Fe3GeAl2 [P4/mmm] by DFT (LDA) => E_form -0.41 eV/atom
ScPdAg [Cmcm] by DFT-PBEsol => E_form -0.62 eV/atom
Y2O [P6_3mc] by WC (remark: doubtful: it includes the strain energy of another functional's geometry) => E_form -1.97 eV/atom
TiAl5 [R-3c] by MS1 => E_form -0.22 eV/atom
ordered Sn0.625Si0.375 [Amm2] by rVV10 => E_form 0.15 eV/atom
RbLiZnO2 [I-4m2] by DFT (r2SCAN) => E_form -1.72 eV/atom
TiNbC2 [R-3m] by DFT (r2SCAN) => E_form -0.90 eV/atom
Ti2Al3Ag3 [Pm] by DFT (r2SCAN) (remark: doubtful: the cells may differ in a second way, such as a distortion that only some of them made, so their differences needn't come from the stated change) => E_form -0.16 eV/atom